r2SCAN+rVV10//rev-vdW-DF2 predicts that CH<sub>3</sub>CCH(ads) → CH<sub>3</sub>CC(ads) + H(ads) on Al/Cu-terminated η2-CuAl(001) in the b < c < a axis setting (remark: the same calculation in rev-vdW-DF2 missed its lab check) has an activation barrier from the adsorbed reactant of 1.58 eV and an energy of the transition state relative to the gas-phase reactant of -0.36 eV.

HSE06-D3(BJ)//r2SCAN+rVV10 gives the etch step *NH + HBr(g) → Br (held as an anion, near the surface but with no covalent bond to it) + *NH-H (HBr splitting its H-Br bond) on (10-10)-oriented GaN with one Ga–NH<sub>2</sub> bond per surface Ga and one N–H bond per surface N (0.99 nm² surface cell) a calculated gap of the thin slab with its surface states (before the step) of 3.57 eV, a highest occupied level of the slab (before the step, relative to vacuum) of -5.73 eV, a lowest unoccupied level of the slab (before the step, relative to vacuum) of -2.15 eV and a calculated gap of the thin slab with its surface states (with the products adsorbed) of 2.91 eV.

harmonic transition-state theory on r2SCAN+rVV10//rev-vdW-DF2 predicts that the reaction Ir(CH2CHCH2)2* → Ir(CH2CHCH2)(CH2CHCH)* + H* on Ir(100) (remark: the same calculation in rev-vdW-DF2 missed its lab check on barriers) has a log10 of the forward rate constant in s⁻¹ (200 °C) of 10.5, a log10 of the forward rate constant in s⁻¹ (300 °C) of 10.9, a log10 of the forward rate constant in s⁻¹ (400 °C) of 11.2 and a log10 of the backward rate constant in s⁻¹ (300 °C, per site at unit coverages) of 5.8.

RPBE//rev-vdW-DF2 predicts that the reaction CH3I* → CH3* + I* on Al-terminated D023-ZrAl3(110) has an activation barrier from the adsorbed reactant of 0.54 eV and an energy of the transition state relative to the gas-phase reactant of 0.48 eV.

DFT (r2SCAN) predicts that a Zn atom (bonded to 4 O; 3.66 Å from the defect) at an O vacancy (charge +2; the missing O was bonded to 2 In and 1 Ga; nearest metals In at 1.7 Å, Ga at 2.1 Å, In at 2.5 Å, Ga at 2.8 Å and Zn at 3.0 Å) in amorphous phase of In-Ga-Zn-O with 2:3:1 cation stoichiometry (remark: such values missed their lab check; a learned potential made the glass; includes a lasting rearrangement of the glass) has a quadrupole coupling C_Q of ⁶⁷Zn of 7.8 MHz and a field-gradient asymmetry η of 0.72.

binary-encounter-Bethe (BEB) theory on Hartree-Fock orbitals with an ωB97M-V threshold predicts that gaseous InMeEt (name: ethyl(methyl)indium) (remark: this method missed its lab check) has a peak total electron-impact ionization cross section of 13.3 Å².

hybrid DFT (HSE06) gives a pair made of Si on the As site and an As vacancy in gallium arsenide (μ<sub>tot</sub>(q = +1) = 1 μB, μ<sub>tot</sub>(q = 0) = 0 μB) (remark: one charge is never the lowest (negative U); from an extrapolated curve; such values missed their lab check) a relaxation energy (charge +1, from the geometry of charge 0) of 0.73 eV.

ωB97M-V//ωB97X-D3(BJ) gives the reactant complex of the gas-phase oxidative addition Rh(C2H4)2(acac) + HF → RhH(C2H4)2(acac)F (singlet; acac: acetylacetonate) (remark: not checked against measurements) an enthalpy at 298 K relative to the separated reactants of -41.2 kJ/mol.

transition-state theory on r2SCAN+rVV10 gives the reaction Si-O + HCl → Si-Cl + H-O of one molecule with one Si-O bond in amorphous Si<sub>4</sub>O<sub>5</sub>N<sub>2</sub> network (one site selected for a low-lying transition state and product, d(Si–O) = 1.64 Å, ∠Si–O–Si = 94°, attacked Si with 3 O and 1 N neighbors, leaving O with 2 Si) (remark: not checked against measurements; a learned potential made the glass; no tunnelling or back reaction) a log10 of the prefactor in s⁻¹ (including the zero-point term, 25 °C) of 11.6, a log10 of the rate constant in s⁻¹ (once the molecule is beside the bond, 400 °C) of 7.8, a log10 of the rate per bond in s⁻¹ (in equilibrium with the gas at 1 bar, 400 °C) of 4.5, a log10 of the prefactor in s⁻¹ (including the zero-point term, 400 °C) of 11.7, a log10 of the rate constant in s⁻¹ (once the molecule is beside the bond, 900 °C) of 9.5 and a log10 of the rate per bond in s⁻¹ (in equilibrium with the gas at 1 bar, 900 °C) of 4.9.

DFT (r2SCAN) predicts that the 18 O atoms (those within 4 Å of the defect) at an O vacancy holding two H (charge 0; as two H on metals; the missing O was bonded to 4 In; nearest metals In at 2.2 Å, In at 2.2 Å, In at 2.3 Å, In at 2.4 Å and Ga at 3.7 Å) in amorphous In-Ga oxide (In:Ga = 2:1) (remark: not checked against measurements; a learned potential made the glass) has a mean initial-state O 1s binding-energy shift (relative to the same atoms without the defect) of 0.02 eV.

CCSD(T)//ωB97X-D3(BJ) predicts that the gas-phase ion-pair dissociation e⁻ + WOCl<sub>4</sub>(OH<sub>2</sub>) → WOCl<sub>3</sub>(OH<sub>2</sub>)⁺ + Cl⁻ + e⁻ (remark: not checked against measurements; some of this molecule's thresholds have a large triples correction) has a thermochemical threshold energy at 0 K of 7.01 eV.

r2SCAN+rVV10//rev-vdW-DF2 predicts that the reaction CH3CHCHC(CH3)O* → CH3CCHC(CH3)O* + H* on Al-terminated Ni2Al3(10-11) (remark: not checked against measurements) has a reaction energy (each species adsorbed separately) of 0.41 eV.

HISS gives an O vacancy with added H near the interface of monoclinic HfO2(001) on amorphous SiO2 (0.8 Å into the monoclinic HfO2 from interface 2) (remark: one site in one model; shallow levels aren't counted; the passivant doesn't stay bonded at the defect; includes a wider rearrangement of the stack; its depth differs with its charge) a stable charge with the Fermi level at the VBM of monoclinic HfO2 of 3 e and a stable charge with the Fermi level at the CBM of monoclinic HfO2 of -1 e.

r2SCAN+rVV10 predicts that ZrO<sub>2</sub> (polar orthorhombic, No. 29) doped with Al on 3.12% of cation sites and H on 1.56% of anion sites (stress-free, one SQS (Zr<sub>31</sub>AlO<sub>63</sub>H), homogeneous switching, polar layers become spacers and spacers become polar) has a volume per cation site (at the transition state) of 33.82 Å³ and a calculated band gap (at the transition state) of 4.45 eV.

RPBE//rev-vdW-DF2 predicts that MoI4 adsorbed on Si-terminated tetragonal MoSi2(112) precovered with 7.3 H per nm² (1.24 nm² cell) (remark: the same calculation in rev-vdW-DF2 missed its lab check on clean surfaces; the surface itself rearranges; the layer rearranges into a higher form than its reference, and a lower one may exist; it may split as it lands) has an adsorption energy (negative if bound) of 0.04 eV.

LAK on r2SCAN geometries gives GaAlAs2 (P-4m2) with C on 6.25% of the Ga sites (6.8×10²⁰ cm⁻³) (ordered alloy, periodic array of neutral dopants, at the undoped r2SCAN lattice, no spin-orbit coupling) (remark: not checked against measurements) an energy of the conduction valley at Γ relative to the band edge (undoped host) of 0.143 eV and an energy of the conduction valley at 0.94 of the way from Γ to M relative to the band edge (undoped host) of 0.248 eV.

r2SCAN+rVV10 gives the ligand transfer F* + SnCl4 → Cl* + SnFCl3, which hands Cl to a top Zr atom (originally bonded to 5 F and 3 O) on ZrO<sub>2</sub>(-111) (monoclinic, fluorinated surface, 18.0 F/nm²) (1.33 nm² surface cell) (remark: this method missed its lab check on barriers; a higher saddle may lie on the way; the saddle may be that of another motion; the starting site has a lower form; the surface is metastable, as it has a lower form) an activation barrier (from the adsorbed state) of 0.57 eV, a transition-state energy (relative to the separated reactants) of 0.01 eV and a reverse barrier (from the adsorbed products) of 0.07 eV.

hybrid DFT (HSE06) predicts that N on O's site next to N on O's site in rutile SnO2 (P42/mnm) (charge +1, spin 1/2, about C1 symmetry, nucleus: Sn with 5 O at 2.03 to 2.08 Å and 1 N at 2.13 Å, 2.13 Å from the atom with the most spin) (remark: this charge is never the stable one; the isotropic part lacks core polarization) has a principal ¹¹⁹Sn hyperfine value (smallest in size) of 321 MHz, a principal ¹¹⁹Sn hyperfine value (middle in size) of 324 MHz and a principal ¹¹⁹Sn hyperfine value (largest in size) of 349 MHz.

DFT (r2SCAN) gives a Ga atom (bonded to 5 O; 3.74 Å from the defect) at an O vacancy holding two H (charge +2; as one H on metal and a hydroxyl; the missing O was bonded to 2 Ga and 1 Zn; nearest metals Ga at 1.8 Å, Ga at 1.9 Å, Zn at 2.6 Å, Zn at 3.2 Å and Ga at 3.4 Å) in amorphous In-Ga-Zn oxide (In:Ga:Zn = 1:3:6) (remark: not checked against measurements; a learned potential made the glass; without the cell's charged background, about 0.2 eV higher per unit of positive charge; with the core hole its sign may differ) an initial-state Ga 1s binding-energy shift (relative to its element's mean in the defect-free film) of -0.11 eV and an initial-state Ga 1s binding-energy shift (relative to the same atom without the defect) of -0.03 eV.

r2SCAN+rVV10 predicts that the band of the Si-O stretch of O bonded to Al and Si (mixed with the Al-O stretch of O bonded to Al and Si; one mode per cell) at the reacting site after the step O-SiMe3* + Al2Me6 → O-Al2Me5* + SiMe4 (earlier: SiMe3(NMe2) binds at O-H and loses NMe2 as HNMe2) on α-cristobalite SiO2(101) with 4.9 single silanols per nm² (1.6 nm² cell) (remark: the product may have lower forms) has a mean length of the stretching bonds of 1.588 Å, a Cartesian force constant between the bond's two atoms (along the bond) of 32.2 eV/Å² and a share of the named motion in the band of 74 %.

rev-vdW-DF2//r2SCAN+rVV10 predicts that the removal of one surface atom as NH3(g) on reconstructed clean β-Si<sub>3</sub>N<sub>4</sub>(0001) surface after adsorption of 4.0 H/nm² (1.50 nm² surface cell) (remark: not checked against measurements; an upper bound) has a removal energy (at the easiest site found, with any ligands taken from the surface) of 6.21 eV.

r2SCAN+rVV10 predicts that the reaction O-H* + Si2Cl6 → O-Si(SiCl3)Cl2* + HCl (first ligand exchange; SiCl3 = trichlorosilyl) on hydroxylated m-HfO<sub>2</sub>(-111) (2.3 terminal OH, 2.3 bridging OH and 2.3 H<sub>2</sub>O nm⁻²) (1.31 nm² supercell) (remark: this method missed its lab check on barriers; other bonds change too; the saddle covers only part of the step) has an activation barrier (from an intermediate) of 0.32 eV, a transition-state energy (relative to the separated reactants) of -0.47 eV, a reverse barrier (from an intermediate) of 1.13 eV and an overall barrier (largest rise from any state to a later one, desorption included) of 0.85 eV.

ωB97M-V with measured sublimation enthalpies gives the reaction 1/2 [Al(N(CH3)2)3]2(g) + 1/4 [CuCl]4(g) → Cu(s) + Al(N(CH3)2)2Cl(g) + CH3NCH2(g) + 1/2 H2(g) (remark: this method missed its lab check) a reaction enthalpy at 298 K of 1.32 eV.

rev-vdW-DF2//r2SCAN+rVV10 gives the ligand transfer F* + B(CH3)3 → CH3* + BF(CH3)2, which hands CH3 to a top Al atom (originally bonded to 3 O and 3 F) on surface-fluorinated α-Al<sub>2</sub>O<sub>3</sub>(0001), 15.3 F nm⁻² (1.37 nm² surface cell) (remark: not checked against measurements) an adsorption energy before reaction (negative if bound) of -0.27 eV and a reaction energy (from the separated reactants to the separated products, in the surface's lowest form found) of 1.29 eV.